Within DFT-r2SCAN, YTa3O9 in P2_1/m, no. 11 is found to have a maximum over directions of the r2SCAN lattice thermal conductivity (LTC) at 300 K of 8.20 W/(m·K).
Within DFT-r2SCAN, MnFeB2 in Amm2, no. 38 is found to have a cell volume per atom of 8.3 Å³ per atom.
Within DFT-r2SCAN, Li6Sb2As in P-62m is found to have a G-modulus of 27 GPa and an E-modulus of 66 GPa.
Within vdW-DF-cx, BiInS in C2/m, no. 12 is found to have a cell volume per atom of 28.4 Å³ per atom.
Within DFT-r2SCAN, LaCuAl3 in I4mm, no. 107 is found to have a theoretical electronic band gap of 0.00 eV.
Within DFT-r2SCAN, MgSc2S3 in P-3m1, no. 164 is found to have a cell volume per atom of 17.8 Å³ per atom.
P8Te3 in R-3m, no. 166 was studied in r²SCAN+D4, where its G-modulus equals 13 GPa and its E-modulus equals 35 GPa.
Within DFT-r2SCAN, a (102) slab of NdZnSbO in P4/nmm, no. 129 is found to have a surface formation energy of 0.58 J m⁻².
Mg2ZnP2 in P3m1, no. 156 (temperature: 300, mass of: Zn, mass: 24.3) was studied in Boltzmann equation in r²SCAN+rVV10, with Zn's mass set to 24.3, where its Tr(κph)/3 at T = 300 K from the phonon Boltzmann equation at the r2SCAN level, with one atomic species assigned a different mass equals 2.82 W/(m·K), its maximum directional κL at 300 K from the r2SCAN phonon Boltzmann transport equation with one element's mass modified equals 3.24 W/(m·K), its r2SCAN BTE phonon thermal conductivity κph in the direction of poorest heat conduction at 300 K, with one element assigned a different mass equals 1.98 W/(m·K), its ratio of maximum to minimum directional lattice thermal conductivity at 300 K from the Boltzmann transport equation with r2SCAN and an altered atomic mass for one element equals 1.63, its isotopically pure average lattice thermal conductivity at 300 K (r2SCAN, BTE, one element's mass changed) equals 2.84 W/(m·K) and its mean phonon Γ/ω at 300 K (r2SCAN BTE, atomic mass of one species altered) equals 3.81 %.
Within HSE06+D3, TlHClF in Ima2 is found to have a cell volume per atom of 21.3 Å³ per atom.
Within DFT-r2SCAN, a (201) slab of TaMo2B2 in P4/mbm, no. 127 is found to have a work function Φ of 4.53 eV.
pyrochlore Nd2Zr2O7 was studied in DFT-HSE06 (remark: 4f levels left out), where its theoretical Eg^dir equals 5.17 eV.
Within DFT-r2SCAN, Zr3O in Cmmm is found to have a G-modulus of 80 GPa and an E-modulus of 201 GPa.
Within DFT-r2SCAN, Zr3Rh in I-42m, no. 121 is found to have a bulk modulus B of 116 GPa.
Within HSE06+D3, Nd2O2Se in P-3m1, no. 164 is found to have a ΔEf of -3.26 eV/atom.
ErRu2IrB2 in Cmmm, no. 65 was studied in DFT-r2SCAN (remark: 4f moments left out), where its net magnetic moment μ equals 0.00 μ_B/atom.
Within r²SCAN+U, Mn2VO5 in C2/c, no. 15 (remark: without scattering by spins) is found to have a r2SCAN+U phonon thermal conductivity in the a direction at 300 K from Boltzmann transport theory of 4.75 W/(m·K), a lattice thermal conductivity along the b axis at 300 K (BTE, r2SCAN+U) of 3.34 W/(m·K), a lattice thermal conductivity along the c axis at 300 K (BTE, r2SCAN+U) of 3.33 W/(m·K), a largest principal value of the r2SCAN+U BTE lattice thermal conductivity tensor at 300 K of 4.76 W/(m·K) and an average κL at 300 K without isotope scattering (r2SCAN+U, phonon BTE) of 3.57 W/(m·K).
A (010) slab of CsPrMnTe3 in Cmcm, no. 63 was studied in r²SCAN+rVV10 (remark: 4f levels left out), where its ionization potential (IP) equals 3.38 eV.
NdMn6Ge6 in P6/mmm was studied in r²SCAN+DMFT at 600 K with a fixed double counting, paramagnetic, with an assumed rate for phonons, where its DMFT resistivity at 600 K equals 192 uOhm cm and its thermopower S (DMFT, PM phase, 600 K) equals -4 μV K⁻¹.
Within DFT-r2SCAN, a (10-1) slab of ReGe2 in C2/m, no. 12 is found to have a work function Φ of 4.76 eV.
Mg2In2Se5 in P-3m1, no. 164 was studied in strained cells' stresses (r²SCAN+rVV10), where its longitudinal modulus M passed to AMSET equals 61 GPa.
Sc3AsTe3 in I4_132, no. 214 was studied in DFT-HSE06, where its net magnetic moment μ equals 0.00 μ_B/atom.
ordered SbTe0.5Se2.5 in Cmcm, no. 63 was studied in r²SCAN+D4, where its net magnetic moment μ equals 0.00 μ_B/atom.
Within DFT-r2SCAN, defect chalcopyrite CdAl2Te4 is found to have a cell volume per atom of 33.1 Å³ per atom.
Within HSE06, on the structure from r²SCANh, of the electrons alone, at long wavelengths, BaTi5O11 in P2_1/c, no. 14 is found to have a n (HSE06) of 2.213 and a Δn (HSE06) of 0.064.
Within DFT-r2SCAN, Y3InN2 in P6_3/mmc, no. 194 is found to have a cutoff MFP giving half of the total lattice thermal conductivity at 300 K by the BTE with the r2SCAN meta-GGA of 16.0 nm and a r2SCAN BTE 4ph share of heat-carrying phonon scattering at T = 300 K of 7.2 %.
Within DFT-r2SCAN, the (110) surface of Cu4Au5 in I4/mmm is found to have a surface formation energy of 1.10 J m⁻².
Within DFT-r2SCAN, AlB2-type ScB2 is found to have a clean-limit London penetration depth (r2SCAN, with any spin-orbit correction) of 41 nm, a ξ_clean (r²SCAN, incl. spin-orbit coupling correction, if any) of 6564 nm, a λ × mean-squared phonon energy from r2SCAN (SOC correction included, if any) of 1171 meV² and an ωln of 53.6 meV.
Ga5As3Te3 in Pmm2, no. 25 was studied in r²SCAN+rVV10 (remark: without scattering by electrons), where its r2SCAN phonon thermal conductivity in the a direction at 300 K from Boltzmann transport theory equals 10.52 W/(m·K), its phonon thermal conductivity along b at 300 K from r²SCAN Boltzmann transport calculations equals 4.52 W/(m·K), its phonon thermal conductivity along the c axis at 300 K from r2SCAN Boltzmann transport calculations equals 5.08 W/(m·K), its isotropic average of the lattice thermal conductivity tensor at 300 K without isotopic disorder (phonon Boltzmann equation, r2SCAN meta-GGA) equals 6.90 W/(m·K) and its largest eigenvalue of κ_lat (r2SCAN, phonon BTE, T = 300 K) equals 10.52 W/(m·K).
Within r²SCAN, from the optical spectrum, SrInBi2 in P4/mmm is found to have an intraband plasma frequency of 6.28 eV.
Mg2Cd3Se5 in I-4m2 was studied in DFT-r2SCAN, where its r2SCAN phonon thermal conductivity in the a direction at 300 K from Boltzmann transport theory equals 6.02 W/(m·K), its phonon thermal conductivity along b at 300 K from r²SCAN Boltzmann transport calculations equals 6.02 W/(m·K), its phonon thermal conductivity along the c axis at 300 K from r2SCAN Boltzmann transport calculations equals 4.33 W/(m·K), its cutoff MFP giving half of the total lattice thermal conductivity at 300 K by the BTE with the r2SCAN meta-GGA equals 86.7 nm, its isotropic average of the lattice thermal conductivity tensor at 300 K without isotopic disorder (phonon Boltzmann equation, r2SCAN meta-GGA) equals 5.59 W/(m·K) and its r2SCAN BTE 4ph share of heat-carrying phonon scattering at T = 300 K equals 21.2 %.
Ba2YMn3O7 in Pmmm, no. 47 was studied in DFT-r2SCAN, where its G-modulus equals 73 GPa and its E-modulus equals 184 GPa.